Computed values

hexagonal BaAu2Sn (space group P6_3/mmc) | vdW-DF-cx | DOS near EF (about ±0.4 eV) 0.505 states/eV per atom
L10 FeNi (space group P4/mmm), (110) surface, 10.5 Å film | DFT-LDA (remark: doubtful) | spin polarisation in the vicinity of the Fermi level -52.55 %
tetragonal Ni6In2C (space group P4/mmm) | r2SCAN meta-GGA | DOS near EF (about ±0.4 eV) 0.619 states/eV per atom
orthorhombic Sr2Cu3O5 (space group Cmmm) | DFT-LDA | DOS near EF (about ±0.4 eV) 0.284 states/eV per atom